Calculated properties

Hf₅N₄ (space group R-3m), Clᵢ defect by r²SCAN -> Cl–host binding energy for a single guest atom -0.22 eV, lattice volume expansion due to a single chlorine interstitial 11.6 Å3, net spin moment change of the simulation cell after inserting one chlorine atom 0.00 μB